DFT results

Within DFT-PBEsol, Nb substituting for Zr in Zr3O (space group R-3c) (1 in 24) is found to have a substitution energy E_sub of 0.85 eV. Silicon replacing gallium (site 3 of 4) in ordered Ga0.8Al0.2P0.2Sb0.8 (space group R3m, rhombohedral) (1 in 12) was studied in DFT-r2SCAN, where its substitution energy E_sub equals 1.47 eV. Within DFT-PBEsol, sulfur replacing phosphorus (site 3 of 4) in AlB3P4 (space group R3m, rhombohedral) (1 in 16) is found to have a substitution energy E_sub of -0.66 eV. Strontium replacing cesium in Zn4CsP3 (space group P4/mmm, tetragonal) (1 in 4) was studied in r²SCAN+SOC (remark: doubtful), where its substitution energy E_sub equals -0.01 eV. Within MS0, niobium replacing molybdenum (6-fold site) in ordered W0.5Mo4.5Ge3 (space group C2, monoclinic) (1 in 18) (remark: doubtful: it includes the strain energy of another functional's geometry) is found to have a substitution energy E_sub of -0.43 eV. Within DFT (LDA), Sb substituting for Hf (next to 6 Se) in a sheet of Hf3Zr2S4Se6 (1 in 6) (remark: doubtful: it includes the strain energy of another functional's geometry) is found to have a substitution energy E_sub of 4.02 eV. Silver replacing gold in AuKC2 (space group P4/mmm, tetragonal) (1 in 8) was studied in vdW-DF (remark: doubtful: it includes the strain energy of another functional's geometry), where its substitution energy E_sub equals 0.65 eV. Within DFT-HSE06, zinc replacing gallium in GaCuBe2Te4 (space group I-42m, tetragonal) (1 in 4) (remark: doubtful: it includes the strain energy of another functional's geometry) is found to have a substitution energy E_sub of 0.55 eV.